Simulation summary

We ran a mean-field microkinetic model on r²SCAN+rVV10//rev-vdW-DF2 (worse than guessing on published processes) on thermal ALD of PtSi on Si-terminated PtSi(011) (axes b < a < c) from PtF6, then SiH3N(CH3)2 (doses: 10 Pa for 2 s then 100 Pa for 10 s, with 5 s purges) (remark: this model missed its lab check; some by-products' volatility is assumed; saturation is unsure, as dense layers rebuild the surface; self-limited growth; the amount may depend on the film's assumed reach) and found that its net Pt atom uptake per ALD cycle at 300 °C is 6.7 atoms/nm², its net Si atom uptake per ALD cycle at 300 °C is 6.7 atoms/nm², its net Pt atom uptake per ALD cycle at 400 °C is 9.7 atoms/nm² and its net Si atom uptake per ALD cycle at 400 °C is 9.7 atoms/nm².